Computed values

Within HSE06 hybrid DFT, interstitial oxygen in amorphous indium gallium zinc oxide (In:Ga:Zn = 3:1:2) (site with a peroxide configuration at q = 0, one O bonded to two In (2.15, 2.17 Å), the other to Zn (2.00 Å) and In (2.26 Å), EF at the CBM, referenced to ½O₂) (remark: a learned potential made the glass; not checked against measurements, and a related check on crystals missed; a single hole may be bound too weakly; one site in one model) is found to have an E_f (q = -1) of 0.60 eV.

Within rev-vdW-DF2, Ti(CH3CH(CH3)O)4(NH3) adsorbed on N/Ti-terminated TiN(100) (remark: this method missed its lab check) is found to have a formation energy w.r.t. Ti(s) + CH₄(g) + H₂O(g) + NH₃(g) + H₂(g) of -0.17 eV.

Within optB88-vdW//rev-vdW-DF2, RuO(CH3)F3 adsorbed on Ru(0001) (remark: the same calculation in rev-vdW-DF2 missed its lab check) is found to have a formation energy w.r.t. Ru(s) + CH₄(g) + HF(g) + H₂O(g) + H₂(g) of 0.24 eV.

Within rev-vdW-DF2, AlH(CH3) adsorbed on Al-terminated θ-CuAl2(001) precovered with 2.2 acac per nm² (1.83 nm² cell, acac: acetylacetonate) (remark: this method missed its lab check on clean surfaces; the surface itself rearranges; the layer has a lower arrangement that the search missed) is found to have a ΔE_form with Al(s) and CH₄(g) as reference states of -0.27 eV.

CH3NC(CH3)N adsorbed on Ru/Si-terminated CsCl-type RuSi(110) was studied in r2SCAN+rVV10//rev-vdW-DF2 (remark: the same calculation in rev-vdW-DF2 missed its lab check), where its formation energy E_f with respect to gaseous CH₄, NH₃ and H₂ equals 3.48 eV.

F on O's site in amorphous InGaZnO4 of low density (5.24 g/cm³) (at an O site originally bonded to Ga at 1.86 Å, Ga at 1.88 Å, Zn at 2.04 Å, Fermi level at the conduction band minimum, against ½F2 and ½O2) was studied in HSE06 (relaxed in HSE06) (remark: a learned potential made the glass; not checked against measurements; one site in one model), where its E_f (q = +1) equals -0.76 eV and its E_f (q = -1) equals 0.52 eV.

Within optB88-vdW//rev-vdW-DF2, CHOH adsorbed on Ir(111) precovered with 7.8 CH per nm² (1.03 nm² cell) (remark: the same calculation in rev-vdW-DF2 missed its lab check on clean surfaces) is found to have a formation energy E_f with respect to gaseous CH₄, H₂O and H₂ of 1.28 eV and an adsorption energy relative to that on the clean surface (positive = destabilized) of 0.36 eV.

Within r2SCAN+rVV10//rev-vdW-DF2, CH3CH2CH2CH2 adsorbed on Co/Si-terminated CoSi2(110) (remark: the same calculation in rev-vdW-DF2 missed its lab check) is found to have a formation energy referenced to gas-phase CH₄ and H₂ of 2.00 eV.

SiClF₂ adsorbed on the silicon-terminated (021) face of the C49 polymorph of TiSi₂ (a axis shortest, b axis longest) was studied in RPBE//rev-vdW-DF2 (remark: the same calculation in rev-vdW-DF2 missed its lab check), where its formation energy (gas-phase reference states: HF, SiH₄, HCl, H₂) equals -3.14 eV.

Within RPBE//rev-vdW-DF2, MoO₂(CH₃)Cl adsorbed on the Mo(110) surface (remark: the same calculation in rev-vdW-DF2 missed its lab check) is found to have a formation energy w.r.t. Mo(s) + CH₄(g) + HCl(g) + H₂O(g) + H₂(g) of -1.69 eV.

Within optB88-vdW//rev-vdW-DF2, CH₃NHCH₂ adsorbed on the Rh(111) surface (remark: the same calculation in rev-vdW-DF2 missed its lab check) is found to have a formation energy E_f with respect to gaseous CH₄, NH₃ and H₂ of 0.83 eV.

Within r2SCAN+rVV10//rev-vdW-DF2, adsorbed SiHF on Si-terminated NiSi₂(111) (remark: the same calculation in rev-vdW-DF2 missed its lab check) is found to have a formation energy E_f with respect to gaseous HF, SiH₄ and H₂ of -1.43 eV.